Within r2SCAN+rVV10, BiNi2Te3 (space group R-3m) is found to have a calculated E_gap of 0.00 eV.
Within r2SCAN meta-GGA, CuAu5Ga2 (space group Pbam) is found to have a calculated E_gap of 0.00 eV.
Cs2 O12 Pa1 U3 (space group No. 166) was studied in HSE06 hybrid DFT, where its calculated E_gap equals 1.82 eV.
Mo3 S8 W1 (space group No. 187) was studied in HSE06 hybrid DFT, where its calculated E_gap equals 1.40 eV.
Ca4ZrTi3Si4O20 (space group P-1) was studied in HSE06 hybrid DFT, where its calculated E_gap equals 4.66 eV.
MnCmO4 (space group No. 141) was studied in HSE06 hybrid DFT, where its calculated E_gap equals 2.97 eV.
Within HSE06 hybrid DFT, Li1 Pa1 Rb2 Te4 (space group No. 10) is found to have a calculated E_gap of 1.64 eV.
B2 Ca3 Ir1 Ni6 (space group No. 166) was studied in r2SCAN meta-GGA, where its calculated E_gap equals 0.00 eV.